DFT results

When KMnS₂ [No. 15] is calculated with r²SCAN, the net magnetization is 0.0 μ_B/atom.
We ran r²SCAN on ZrRh₂Cu [No. 123] and found that its average Bader volume of Zr is 12.0 Å³, its average Bader volume of Rh is 17.3 Å³ and its average Bader volume of Cu is 12.4 Å³.
When HfTiGa₂ [No. 109] is calculated with r²SCAN, the maximum sphere-projected spin moment is 0.52 μB.
We ran r²SCAN on ZrTa₄Ru₅ [No. 123] and found that its formation energy is -0.4 eV/atom.
When K₂Cr₂PuS₆ [No. 12] is calculated with r2SCAN shifted to the HSE06 gap, the calculated blueshift of the absorption onset from the bandgap is 0.33 eV, the threshold energy for direct absorption of 10 per micrometer is 3.14 eV, the optical absorption coefficient for vertical transitions at a wavelength of 589 nm is 0.00 per μm and the photovoltaic efficiency limit of a 0.5 μm film from direct optical transitions is 12.5 %.
When C₁₀H₁₈CdN₄O₈ [No. 12] is calculated with r2SCAN + SOC, the SOC-induced valence-band spin splitting is 0.00 meV, the spin-splitting parameter α of the valence band is 0.00 eV Å, the spin splitting of the conduction band is 0.00 meV and the conduction band spin splitting parameter αc is 0.00 eV Å.
When C₁₆H₁₇NO [No. 4] is calculated with r2SCAN+rVV10, the atomic volume is 9 Å³ per atom.
When TaVW14 [Cmmm] is calculated with r²SCAN, the average QTAIM charge of Ta is 0.76 e, the average QTAIM charge of V is 0.89 e and the average QTAIM charge of W is -0.12 e.
We ran HSE06 on C₁₂H₁₈Cl₄N₂OZn [No. 2] and found that its calculated energy band gap is 5.4 eV.
When Li₂PbO₃ (lithium metaplumbate) [No. 15] is calculated with HSE06, the calculated energy band gap is 3.0 eV.
When K₃P (tripotassium phosphide) [No. 194] is calculated with r2SCAN+rVV10, the average QTAIM charge of K is 0.69 e and the average QTAIM charge of P is -2.08 e.
When Tl₂IrF₆ [No. 164] is calculated with r²SCAN, the mn* parallel to the (001) plane is 35 m_0.